First-principles data

Formula	Space group	Case	Functional	Result	experimental value
Sc₄TiCd₅	P4/mmm, No. 123	biaxial ε∥ = -1%, (110) plane	GGA-PBEsol	density of states within about 0.2 eV of the Fermi level 1.097 states/eV per atom; spin polarisation near the Fermi level -2.79 %; largest spin moment on one atom 0.377 μB; energy relative to the unstrained cell 2.259 meV/atom; mean in-plane stress, positive in tension -1.777 GPa	-
Ti2Pt3	Cmcm	on the lattice of Ti2Ni3	r²SCAN	density of states within about 0.2 eV of the Fermi level 0.582 states/eV per atom	-
V₄Mo₃Ru₂	P3̄m1, No. 164	2 GPa	HSE	density of states within about 0.2 eV of the Fermi level 0.433 states/eV per atom	-
Cu (copper)	-	-	HSE03	density of states within about 0.2 eV of the Fermi level 0.235 states/eV per atom; mean Fermi velocity 14.05 10⁵ m/s	-
Sn₄N₅	C2/m, No. 12	-	r²SCAN	density of states within about 0.2 eV of the Fermi level 0.181 states/eV per atom	-
ZrSnSe₂Te₂	P3̄m1, No. 164	+3% biaxial strain in (0001), no Poisson relaxation	r2SCAN+rVV10	density of states within about 0.2 eV of the Fermi level 0.195 states/eV per atom	-
MnIn₂AlO₆	R3, No. 146	-	GGA-PBEsol	density of states within about 0.2 eV of the Fermi level 0.377 states/eV per atom; spin polarisation near the Fermi level 99.99 %; largest spin moment on one atom 3.245 μB	-
Ta₅CuAl₄	P4/mmm, No. 123	-	DFT-LDA	density of states within about 0.2 eV of the Fermi level 0.509 states/eV per atom	-
ordered Cd₀.₇₅Zn₀.₂₅S₀.₇₅Se₀.₂₅	R3m, No. 160	-	BEEF-vdW	density of states within about 0.2 eV of the Fermi level 0.096 states/eV per atom	-
Ta2Al3	Cmcm	at 20 GPa	optB88-vdW	density of states within about 0.2 eV of the Fermi level 0.525 states/eV per atom	-
In₂Se (indium(I) selenide)	P6₃/mmc, No. 194	-	r²SCAN	density of states within about 0.2 eV of the Fermi level 0.321 states/eV per atom	-
Ti3NbMo4	P4/mmm	-	mBEEF	density of states within about 0.2 eV of the Fermi level 1.350 states/eV per atom	-
ZrTi₂V₆	C2/m, No. 12	-	DFT-LDA	density of states within about 0.2 eV of the Fermi level 1.607 states/eV per atom	-
TaGeW2Si2	Amm2	on the lattice of HfGeW2Si2	r²SCAN	density of states within about 0.2 eV of the Fermi level 0.518 states/eV per atom	-
Cd₂LaPt	Cmcm, No. 63	-	r2SCAN+SOC	density of states within about 0.2 eV of the Fermi level 0.398 states/eV per atom	-
delafossite PdCoO₂	R3̄m, No. 166	uniaxial strain ∥ [0001]: +2%	r2SCAN+SOC	density of states within about 0.2 eV of the Fermi level 0.136 states/eV per atom	-
AgCu	R3̄m, No. 166	uniaxial strain ∥ [0001]: -1.5%	r2SCAN+rVV10	density of states within about 0.2 eV of the Fermi level 0.273 states/eV per atom; mean Fermi velocity 12.76 10⁵ m/s	-
Ni₂AuIn₂	P3m1, No. 156	16 GPa	DFT-LDA	density of states within about 0.2 eV of the Fermi level 0.467 states/eV per atom	-
TaMnAl₂	P4/mmm, No. 123	with the lattice vectors of VMnAl₂	r²SCAN	density of states within about 0.2 eV of the Fermi level 0.465 states/eV per atom; spin polarisation near the Fermi level -14.24 %; largest spin moment on one atom 2.924 μB	-
NbSnS₂Se₂	R3m, No. 160	3 GPa	r2SCAN+rVV10	density of states within about 0.2 eV of the Fermi level 0.637 states/eV per atom	-
alpha-CTa₂	P3̄m1, No. 164	-	LDA+SOC	density of states within about 0.2 eV of the Fermi level 0.208 states/eV per atom; mean Fermi velocity 3.302 10⁵ m/s	-
Ta₄Mo₃	P6/mmm, No. 191	-	r2SCAN-L	density of states within about 0.2 eV of the Fermi level 0.932 states/eV per atom	-
Ca₂MnO₄ (dicalcium manganate)	I4/mmm, No. 139	with the lattice vectors of Ca₂TaO₄	GGA-PBEsol	density of states within about 0.2 eV of the Fermi level 0.283 states/eV per atom; spin polarisation near the Fermi level 91.97 %; largest spin moment on one atom 2.543 μB	unstrained Ca2MnO4 (tetragonal, I4/mmm): ordered moment 2 μB (for Mn, 4.2 K)
Nb₅V₂	I4/mmm, No. 139	-	DFT-LDA	density of states within about 0.2 eV of the Fermi level 1.549 states/eV per atom	-
AuGe₄	Ccce, No. 68	biaxial ε∥ = -1.2%, (010) plane	mBEEF	density of states within about 0.2 eV of the Fermi level 0.422 states/eV per atom; energy relative to the unstrained cell 22.27 meV/atom; mean in-plane stress, positive in tension 0.088 GPa	-
W₂NiPt	Pmmm, No. 47	-	r2SCAN-L	density of states within about 0.2 eV of the Fermi level 0.735 states/eV per atom; mean Fermi velocity 3.674 10⁵ m/s	-
Ru2AgCu5	P3m1	-	LAK	density of states within about 0.2 eV of the Fermi level 0.742 states/eV per atom	-
ordered NaSi₀.₇₅Ge₀.₂₅	Pmm2, No. 25	biaxial ε∥ = +0.5%, (010) plane	r2SCAN-L	density of states within about 0.2 eV of the Fermi level 0.276 states/eV per atom	-
W2Pt4Ni3	C2/m	+2.4% uniaxial strain along [100], other dimensions held	GGA-PBEsol	density of states within about 0.2 eV of the Fermi level 0.479 states/eV per atom; energy relative to the unstrained cell 10.26 meV/atom; uniaxial stress, positive in tension 9.743 GPa	-
Ta₂Zn₃Al₃	Pmmm, No. 47	-	MS-B86bl	density of states within about 0.2 eV of the Fermi level 0.326 states/eV per atom	-
Nb3TaCo4	P4/mmm	-	WC	density of states within about 0.2 eV of the Fermi level 0.869 states/eV per atom; largest spin moment on one atom 1.363 μB	-
LaCoAuGa2	P4/nmm	-	r²SCAN	density of states within about 0.2 eV of the Fermi level 0.810 states/eV per atom	-